Computed values

Compound & Space group & Theory & Remark & Energy relative to the bcc structure [meV/atom] \\
\hline
face-centered cubic Ta & - & MACE-MPA-0 (machine-learned potential) & - & 259.9 \\
hcp Mo & - & optB88-vdW & doubtful: it includes the strain energy of another functional's geometry & 432.1 \\
Zr & Fm-3m & MACE-MPA-0 (machine-learned potential) & - & -54.14 \\
K & R-3m, no. 166 & LDA & doubtful: it includes the strain energy of another functional's geometry & -4.38 \\
Nb & Fm-3m & GFN1-xTB (tight binding) & - & 160.6 \\
gamma-Ni & - & LDA & doubtful: it includes the strain energy of another functional's geometry & -110.9 \\
In & Fm-3m, no. 225 & PET-OMat-S (machine-learned potential) & - & -11.21 \\
fcc Cr & - & PBE & doubtful & 396.2 \\